formula	symmetry	theory	result
ZnCd3Rb2F12	R-3m, No. 166	DFT-r2SCAN	4p orbital population per Rb atom (occupied states) 6.0; band center ε_4p − EF of occupied Rb states -7.94 eV; 4d orbital population per Cd atom (occupied states) 9.8; band center ε_4d − EF of occupied Cd states -5.29 eV; 3d orbital population per Zn atom (occupied states) 9.7; band center ε_3d − EF of occupied Zn states -4.39 eV
Zn2CaSrAs3	C2/m, No. 12	DFT-r2SCAN	Vzz at the Sr nucleus 1.29 ×10²¹ V/m²; asymmetry parameter of the electric field gradient at Sr 0.90; Sr quadrupolar coupling magnitude 9.53 MHz; highest-frequency Sr NQR line 1.48 MHz; Vzz at the Ca nucleus 0.56 ×10²¹ V/m²; asymmetry parameter of the electric field gradient at Ca 0.41